Compound  Symmetry  Case  Theory  Remark  Result
Ag2AlGaCl2Br6  P1  -  HSE06  -  calculated bandgap energy 4.43 eV
Sc5RhIn4  P4/mmm  (110)-oriented surface, film 8.9 angstroms in thickness  PBEsol  doubtful  net spin moment 0.00 μB/atom
Ti2PdAl8  P4/mmm  magnesium on the titanium site, 1/8 substitution  PBEsol  -  N(E) within ~0.4 eV of E_F 0.472 states/eV per atom
Hf2S3Se  -  tellurium on the selenium site in a sheet, 1/6 substitution  PET-MAD-S 1.6 (machine-learned potential)  -  substitution energy E_sub 0.85 eV
Cd2Hg5Te7  I-4m2  neutral Hg-on-Te antisite (site 2 of 4), 28-atom cell  HSE06  -  calculated energy gap between occupied and unoccupied states 0.041 eV
In7PAsSb5  P1  neutral arsenic on the antimony site (site 3 of 5), vs. pure elements, 28 atoms/cell  r2SCAN  -  formation energy -0.23 eV
Zr6NiSi5  P-1  far pair  r2SCAN  doubtful  defect–defect interaction energy (negative if attractive) 0.115 eV
LaCo2Pt2Si  Cmmm  -  PBEsol  -  n(589 nm) 2.695; n(193 nm) 1.744; 193 nm extinction coefficient 1.683
Sc5PdNi4  P4/mmm  neutral Pd-on-Sc antisite (site 1 of 3), 40-atom cell  PBEsol  -  N(E) within ~0.4 eV of E_F 0.670 states/eV per atom
Au4Ag  C2/m  cadmium on the gold site, 1/24 substitution  PET-MAD-S 1.6 (machine-learned potential)  -  substitution energy E_sub -0.49 eV
Nb2Te3  P21/m  neutral niobium vacancy defect (8-fold site), Te-rich environment, 30 atoms per supercell  PBEsol  doubtful: it relaxed to a cell whose proportions differ from the given one's by over 8%  formation energy 0.16 eV
CsHgBrI2  P21/m  (001) surface, 8.2 Å film  HISS  -  calculated min. direct gap 3.885 eV